DFT results

crystal & space group & case & theory & remark & effective defect formation energy E_f,eff from the local Arrhenius slope of concentration at 300 °C, stoichiometric compound [eV] & E_f^eff (300 °C, 0.2 at.% excess Si) [eV] & E_f^eff (300 °C, 0.2 at.% excess Ti) [eV] \\
\hline
TiSi2 (titanium disilicide) & Fddd & native Si interstitial (Si_i), two Si atoms sharing one Si site, lowest in energy of those found, axes labeled by increasing length (a shortest, c longest) & r2SCAN + dilute-defect thermodynamics & not checked against measurements & 2.34 & 1.27 & 3.12 \\